Calculated properties

* MoGeSi (100) surface (Pmn21, No. 31), slab thickness = 3.4 Å: DFT-r2SCAN (remark: doubtful: it includes the strain energy of another functional's geometry) surface energy σ 1.97 J m-2
* Co3Pt2Cu3 (P-4m2), Ag substituting for Pt (next to 8 Co and 4 Cu), 12.5% Ag: optB88-vdW electronic DOS in a window of about ±0.4 eV centered on the Fermi energy 1.006 states/eV per atom, electron spin polarization in an energy window around EF -63.26 %, total spin magnetic moment of the cell 22.52 μB, maximum local spin moment 1.679 μB
* AgSn2 (I4/mmm, No. 139): DFT-PBEsol lattice parameter along the a axis 3.215 Å, cell parameter along the c axis 13.22 Å, mass density 8.389 g/cm3, average nearest-neighbor distance 3.011 Å, shortest interatomic distance 3.011 Å
* CoNi2Si6 (I4/mmm, No. 139): DFT-PBEsol electronic DOS in a window of about ±0.2 eV centered on the Fermi energy 0.156 states/eV per atom